HfInScZn [P4mm, No. 99] by HSE06 => computed bandgap 0.0 eV